{"formula": "ErFe2Si2", "sg": "I4/mmm", "xc": "DFT (PBEsol)", "total magnetic moment per atom [Bohr magnetons per atom]": 0.66}
{"formula": "full-Heusler MnFe2Si", "case": "shear strain of +2.4% between the [110] and [001] directions", "xc": "MS2", "total magnetic moment per atom [Bohr magnetons per atom]": 0.75, "expt.": "unstrained MnFe2Si (L2_1, Fm-3m): saturation moment per atom = 0.6 μB (5 K, bulk, prepared at 900 C)"}
{"formula": "CuC4N2H4Cl2", "sg": "C2/m", "case": "at 3 GPa", "xc": "r2SCANh", "total magnetic moment per atom [Bohr magnetons per atom]": 0.08}
{"formula": "tetragonal V2Pd5Rh", "sg": "I4/mmm", "xc": "DFT (PBEsol)", "total magnetic moment per atom [Bohr magnetons per atom]": 0.19}
{"formula": "monoclinic Fe2RhAu", "sg": "C2/m", "xc": "DFT (PBEsol)", "total magnetic moment per atom [Bohr magnetons per atom]": 1.64}
{"formula": "cubic NbRhCo4", "sg": "F-43m", "xc": "DFT-LDA", "total magnetic moment per atom [Bohr magnetons per atom]": 0.75}
{"formula": "orthorhombic VFeRhPt", "sg": "Pmmm", "case": "uniaxial strain ∥ [001]: -0.5%", "xc": "DFT (PBEsol)", "remark": "doubtful", "total magnetic moment per atom [Bohr magnetons per atom]": 0.42}
{"formula": "rhombohedral CrZrCN", "sg": "R3m", "xc": "HSE06 hybrid DFT", "remark": "not the ground state", "total magnetic moment per atom [Bohr magnetons per atom]": 0.73}
{"formula": "hexagonal TiSTe", "sg": "P-6m2", "case": "at the lattice parameters of MoSTe", "xc": "DFT-LDA", "remark": "doubtful", "total magnetic moment per atom [Bohr magnetons per atom]": 0.00}
{"formula": "NbNi3", "sg": "Pm-3m", "xc": "optPBE-vdW", "total magnetic moment per atom [Bohr magnetons per atom]": 0.16}
{"formula": "orthorhombic CdMnS2", "sg": "Pmm2", "xc": "PBE0", "remark": "not the ground state", "total magnetic moment per atom [Bohr magnetons per atom]": 1.25}
{"formula": "trigonal MnNiPdSe6", "sg": "P312", "xc": "r2SCAN+rVV10", "remark": "not the ground state", "total magnetic moment per atom [Bohr magnetons per atom]": 0.34}